An O atom (in C2H8GaHfO3; bonded to Ga and Hf; accepting an H bond from O) of the adsorbed product of the step Hf-O-H* + GaMe3 → Hf-O-GaMe2* + CH4 (earlier: HfCl4 binds at O-H and loses Cl as HCl, then H2O replaces the grafted group's Cl with OH, releasing HCl (three times)) on low-cristobalite SiO2 (101) facet terminated by single silanols at 4.9/nm² (coverage = 0.61/nm2) was studied in HSE06 ΔSCF on r²SCAN+rVV10 geometries (remark: not checked against measurements; the product may have lower forms), where its ΔE_B(O 1s) relative to O bound to 2 H in H2O(g) equals -4.18 eV.
Within HSE06 ΔSCF on r²SCAN geometries, an O atom (of a hydroxyl; neighbours Zn at 2.16 Å (which has 5 O), In at 2.20 Å (6 O), In at 2.26 Å (6 O); H at 0.977 Å; 0.98 Å from the defect) at interstitial H (charge +1; as a hydroxyl; nearest metals Zn at 2.5 Å, Zn at 2.5 Å, In at 2.6 Å, Zn at 2.7 Å and In at 2.7 Å) in amorphous In-Ga-Zn oxide (In:Ga:Zn = 1:1:4) (remark: a learned potential made the glass; includes a lasting rearrangement of the glass; without the cell's charged background, about 0.2 eV higher per unit of positive charge) is found to have an O 1s core-level binding energy shift relative to the O average in the defect-free film of 1.48 eV.
Within r²SCAN ΔSCF on HSE06 geometries, an O atom (bonded to 1 H at 0.99 Å and 2 Si at 1.74 to 1.88 Å; bonded to the added H; 1.0 Å into the amorphous SiO2 from the interface) at interstitial H (charge +1; 1.3 Å into the amorphous SiO2 from the interface) in a stack of SiO2-on-silicon system with (110) substrate orientation (remark: atoms' shifts narrowly missed their lab check; one small model of the interface) is found to have an O 1s CLS vs. the same atom with the defect absent of 3.10 eV.
An O atom (neighbours In at 2.06 Å (which has 6 O), In at 2.08 Å (5 O), In at 2.09 Å (5 O), In at 2.46 Å (6 O); 3.97 Å from the defect) at interstitial H (charge -1; as H on metal; nearest metals In at 1.8 Å, In at 2.1 Å, Zn at 2.3 Å, In at 3.2 Å and In at 3.3 Å) in amorphous In-Ga-Zn-O (In:Ga:Zn = 5:1:3) was studied in HSE06 ΔSCF on r²SCAN geometries (remark: not checked against measurements; a learned potential made the glass; usually not the lowest form at this charge; includes a lasting rearrangement of the glass; without the cell's charged background, about 0.2 eV higher per unit of positive charge), where its O 1s core-level binding energy shift relative to the O average in the defect-free film equals -0.19 eV.
An O atom (neighbours Zn at 1.92 Å (which has 4 O), In at 2.04 Å (4 O), In at 2.11 Å (5 O); 3.0 Å from the defect) at an O vacancy (charge 0; the missing O was bonded to 2 In and 1 Ga; nearest metals Ga at 1.6 Å, In at 1.8 Å, In at 2.4 Å, Ga at 3.4 Å and In at 3.6 Å) in reduced-density amorphous InGaZnO4 (ρ = 4.75 g cm⁻³) was studied in r²SCAN ΔSCF (remark: not checked against measurements; a learned potential made the glass), where its O 1s core-level binding energy shift relative to the O average in the defect-free film equals -0.10 eV.
Al on Si's site next to interstitial O in diamond cubic Si (space group Fd-3m) (charge +1, atom: O with 1 Al at 1.79 Å and 2 Si at 1.81 Å, part of the defect) was studied in PBEsol ΔSCF on r²SCAN geometries (remark: such values missed their lab check; one k-point can split like atoms by about 0.3 eV), where its O 1s XPS chemical shift vs. interstitial O (q = 0) equals 1.44 eV.
Within HSE06 ΔSCF on r²SCAN geometries, an O atom (neighbours In at 1.97 Å (which has 5 O), In at 2.08 Å (6 O), In at 2.12 Å (6 O); 3.8 Å from the defect) at an O vacancy (charge +2; the missing O was bonded to 3 In and 1 Zn; nearest metals In at 2.1 Å, Zn at 2.5 Å, In at 2.6 Å, In at 2.6 Å and In at 3.5 Å) in amorphous ternary oxide containing indium and zinc in a mole ratio of 1 to 1 (remark: not checked against measurements; a learned potential made the glass; includes a lasting rearrangement of the glass; without the cell's charged background, about 0.2 eV higher per unit of positive charge) is found to have an O 1s core-level binding energy shift relative to the O average in the defect-free film of -0.26 eV.
Within PBEsol ΔSCF on r²SCAN+rVV10 geometries, an O atom (bonded to C, and to Hf of the surface) of intact adsorbed acetic acid on bare monoclinic HfO2(-111) (coverage 0.76 per nm²) (remark: not checked against measurements; at best metastable, as a reacted form is lower) is found to have an O 1s core-level shift (CLS) from the line of O bound to C in gas-phase AcOH of -1.89 eV.
Within HSE06 ΔSCF, an O atom (bonded to 1 H at 0.98 Å, 1 Al at 1.94 Å and 1 Ga at 1.94 Å; bonded to the added H; 0.9 Å into the amorphous InGaZnO4 from the interface) at a Ga vacancy with added 2 H (charge -1; 2.0 Å into the amorphous InGaZnO4 from the interface) in a stack of a-Al2O3/a-InGaZnO4 stack (remark: atoms' shifts narrowly missed their lab check; one small model of the interface; includes a wider rearrangement of the stack; a lower structure may be missing) is found to have an O 1s CLS vs. the same atom with the defect absent of 1.02 eV.
Within HSE06 ΔSCF, an O atom (bonded to 3 Al at 1.77 to 1.85 Å; 2.4 Å from the defect's centre; 3.7 Å into the amorphous Al2O3 from the interface) at an O vacancy (charge 0; 3.1 Å into the amorphous Al2O3 from the interface) in a stack of amorphous ZrO2 on amorphous Al2O3 (remark: atoms' shifts narrowly missed their lab check; one small model of the interface; includes a wider rearrangement of the stack) is found to have an O 1s CLS vs. the same atom with the defect absent of 0.03 eV.
Within r²SCAN ΔSCF on HSE06 geometries, an O atom (bonded to 1 Ga at 1.83 Å, 1 Zn at 2.03 Å and 1 In at 2.15 Å; 2.7 Å from the defect's centre; 3.9 Å into the amorphous InGaZnO4 from the interface) at an O vacancy with added H (charge +3; 1.8 Å into the amorphous InGaZnO4 from the interface) in a stack of a-SiO2/a-InGaZnO4 stack (remark: atoms' shifts narrowly missed their lab check; one small model of the interface; includes a wider rearrangement of the stack; atoms move off their sites; the passivant doesn't stay bonded at the defect) is found to have an O 1s XPS peak shift toward higher binding energy from the average position inside the amorphous InGaZnO4 before the defect is introduced of 0.49 eV.
Within PBEsol ΔSCF on r²SCAN geometries, an O atom (bonded to 3 Hf at 2.02 to 2.16 Å; 2.7 Å from the defect's centre; 4.4 Å into the monoclinic HfO2(010) from the electrode's outer plane) at C on O's site (2.2 Å into the monoclinic HfO2(010) from the electrode's outer plane) in a stack of (010)-oriented monoclinic HfO2 between two (001)-oriented TiN electrodes with O added at an areal density of 3.7 nm⁻² (remark: atoms' shifts narrowly missed their lab check; one small model of the interface; the shift's zero is unsure by a few tenths of an eV) is found to have an O 1s core-level binding-energy shift ΔE_B from the mean peak position 3 to 5.5 Å from the metal in monoclinic HfO2(010) with the defect absent of -0.58 eV, an initial-state contribution to the O 1s core-level shift relative to the average line 3 to 5.5 Å from the metal in defect-free monoclinic HfO2(010) of -0.41 eV and a screening part of the O 1s XPS chemical shift, measured from the mean line position 3–5.5 Å away from the metal in (010)-oriented monoclinic HfO2 with the defect absent of -0.17 eV.
Within r²SCAN ΔSCF, an O atom (neighbours Ga at 1.92 Å (which has 5 O), In at 2.15 Å (4 O), In at 2.16 Å (6 O), In at 2.31 Å (6 O); 2.29 Å from the defect) at an O vacancy holding one H (charge +1; as H on metal; the missing O was bonded to 3 In; nearest metals In at 1.9 Å, In at 2.2 Å, In at 2.8 Å, In at 3.3 Å and In at 3.6 Å) in amorphous In-Ga-Zn-O (In:Ga:Zn = 10:1:1) (remark: not checked against measurements; a learned potential made the glass; without the cell's charged background, about 0.2 eV higher per unit of positive charge) is found to have an O 1s core-level binding energy shift relative to the O average in the defect-free film of 0.32 eV.
Ru on Zr's site in monoclinic ZrO2 (space group P21/c) (charge -2, atom: O with 3 Zr at 2.12 to 2.24 Å and 1 Ru at 2.34 Å, 2.3 Å from the defect) was studied in PBEsol ΔSCF on r²SCAN geometries (remark: such values missed their lab check), where its O 1s BE shift referenced to the same crystallographic site in the pristine host equals -0.73 eV and its O 1s XPS chemical shift vs. the mean of all oxygen sites in the defect-free crystal equals -0.50 eV.
An O atom (in O4Ru; bonded to Ru, and to Si and Ti of the surface; one of 4 alike) of reacted RuO4 (split into O3Ru (on Si and Ti) and O (on Si and Ti)) on clean C54 TiSi2(001) surface (coverage = 0.64/nm2) was studied in PBEsol ΔSCF on r²SCAN+rVV10 geometries (remark: not checked against measurements; the thin slab distorts; the surface is metastable, as it has a lower form; other products may be lower), where its O 1s binding energy shift relative to O bonded to Ru in gas-phase RuO4 (work function of the adsorbate-free surface added) equals -4.87 eV.
An O atom (of a hydroxyl; neighbours In at 2.07 Å (which has 5 O), Zn at 2.15 Å (4 O); H at 0.976 Å; 0.98 Å from the defect) at an O vacancy holding two H (charge +2; as one H on metal and a hydroxyl; the missing O was bonded to 2 In and 2 Zn; nearest metals Zn at 1.9 Å, In at 2.2 Å, In at 2.2 Å, Zn at 2.6 Å and Zn at 3.5 Å) in amorphous In-Ga-Zn oxide (In:Ga:Zn = 2:1:1) was studied in HSE06 ΔSCF on r²SCAN geometries (remark: a learned potential made the glass; without the cell's charged background, about 0.2 eV higher per unit of positive charge), where its O 1s core-level binding energy shift relative to the O average in the defect-free film equals 1.21 eV.